1. ZnTe in F-43m, Cl on Te's site next to Cl on Te's site: HSE06 (remark: shallow levels aren't counted) maximum stable defect charge q 2 e
2. C-type Y2O3, Ge_{Y}-N_{O} complex: HSE06 (remark: Ge_Y–N_O(+5) may not be converged; shallow levels aren't counted) maximum stable defect charge q 5 e
3. theta-Al2O3, Ga_{Al}-H_{i} complex: HSE06 (remark: shallow levels aren't counted) maximum stable defect charge q 1 e, most negative thermodynamically stable charge state -1 e
4. α-quartz SiO2, Hf_{Si}-V_{Si} complex: HSE06 (remark: a lower state of Hf_Si–v_Si(+1) may be missing; Hf_Si–v_Si can rearrange into a lower defect; shallow levels aren't counted) maximum stable defect charge q 1 e